InSc2Al4N7 (No. 160), biaxial ε_∥ = +2%, (0001) plane by r2SCAN => calculated band gap 2.04 eV
TaTiPtSe6 (No. 8) by TM => calculated band gap 0.00 eV
LaAu2O4 (No. 88) by HSE06 => calculated band gap 0.00 eV
ordered TiCl1.5Br1.5 (No. 38) by PBEsol+DMFT => calculated band gap 0.00 eV
CoPdNi4 (No. 12), uniaxial strain ε = -3% along [100] by r2SCAN => calculated band gap 0.00 eV
Al4ZrGeO10 (No. 38) by DSH => calculated band gap 7.42 eV
Ca3OTe2 (No. 164) by HSE06 => calculated band gap 1.84 eV
Ti6Al2O (No. 164), at 9 gigapascals by r2SCAN => calculated band gap 0.00 eV
Sr4Ir4Ga2SiGe (I4mm) by HISS+SOC => calculated band gap 0.00 eV
NiBiNO (No. 129), at 12 gigapascals by HSEsol => calculated band gap 0.00 eV
bismuth telluride (Bi2Te3) (No. 43) by HSE06 => calculated band gap 0.61 eV; vs expt.: Bi2Te3 (phase not stated): band gap = 0.15 eV (approximate value)
molybdenum hexafluoride (MoF6) (No. 229), at 6 gigapascals by rev-vdW-DF2 => calculated band gap 4.17 eV
Au2MnSiS3Te (No. 8) by PBEsol => calculated band gap 0.00 eV
Ga4AlAsN6 (No. 146) by PBEsol => calculated band gap 0.71 eV
PtTiGeSi (No. 99) by M06-SX => calculated band gap 0.00 eV
Mn7NiN2 (P4/mmm), on the lattice of Mn7PdN2 by r2SCAN => calculated band gap 0.00 eV
rhombohedral arsenic by HSE12s => calculated band gap 0.00 eV; vs expt.: As (grey amorphous): band gap = 1.2 eV (300 K)
WNi7 (No. 225) by optB88-vdW => calculated band gap 0.00 eV
Ca2Co3P (R-3m) by PBEsol+DMFT => calculated band gap 0.00 eV
Cu2HfTe3 (No. 11) by HSE12s => calculated band gap 0.47 eV
AuSn2Sb3 (Cm), Cm order by OFR2 => calculated band gap 0.00 eV
fluorite-type purple plague by r²SCAN+D4 => calculated band gap 0.00 eV; vs expt.: band gap = 0 eV (a metal, no gap)
RbCNS (No. 57), keeping the KCNS lattice by HSE06@PBE => calculated band gap 5.10 eV
ZrIr3Ga2 (No. 123), at 5 gigapascals by r2SCAN => calculated band gap 0.00 eV